- HfSn3S5Se3 (space group Pm), 2D slab, 2L: r2SCAN+D3(BJ) mean electron mass 0.34 m_e
- Ba2AlGa3O8 (space group P3): DFT-r2SCAN mean electron mass 0.41 m_e
- ScNaNb2O7 (space group C2): DFT-r2SCAN (remark: doubtful) mean electron mass 2.32 m_e
- BeHg3Te3S (space group R3m): DFT-PBEsol mean electron mass 0.05 m_e
- KNaGe2As2 (space group P3m1): LAK mean electron mass 0.28 m_e
- Ca2BiF (space group P2_1/c): r2SCAN+SOC mean electron mass 0.17 m_e
- Mg8S6TeSe (space group I-42m): DFT-PBEsol mean electron mass 0.26 m_e
- NbSeSI2 (space group P-1), 2D slab, 1-layer: rVV10 mean electron mass 0.98 m_e
- FeBi2HfO6 (space group P2_1/c): r2SCAN+rVV10 mean electron mass 0.91 m_e
- Cs2TlSb (space group Imm2): DFT-r2SCAN mean electron mass 0.98 m_e
- HfMo2O8 (space group P-3m1), 2D slab, 1-layer: DFT-HSE06 mean electron mass 0.68 m_e
- InGaSe3 (space group P2_1/m), 2D slab, 1-layer: GAM mean electron mass 0.23 m_e
- CaCdPH (space group P6_3mc): DFT-HSE06 mean electron mass 0.44 m_e
- Ag2HgSiS4 (space group Pmn2_1): DFT-PBEsol mean electron mass 0.15 m_e
- Bi3SbV4O16 (space group P2): DFT-PBEsol (remark: doubtful: two programs disagree under PBEsol) mean electron mass 1.43 m_e
- InGa5P2As4 (space group Pm): DFT-PBEsol mean electron mass 0.04 m_e
- Ge8S3Se3Te2 (space group Cm): r2SCAN+SOC mean electron mass 0.25 m_e
- RbCdBiBr2Cl4 (space group C2): DFT (LDA) mean electron mass 0.87 m_e
- BaMgBiH (space group P3m1): MS-PBEl mean electron mass 0.23 m_e
- BaPbZr2O6 (space group Imm2): TASK mean electron mass 0.63 m_e
- BaSr3Bi2S (space group I4mm): AM05 mean electron mass 0.07 m_e
- Hg2Mg7ZnSe2Te8 (space group Cm): DFT-PBEsol mean electron mass 0.09 m_e
- Na3HClF (space group C2/m): DFT-PBEsol mean electron mass 0.49 m_e
- Sb6S4Te5 (space group Cm), sheet, 2 layers: DFT (LDA) mean electron mass 0.14 m_e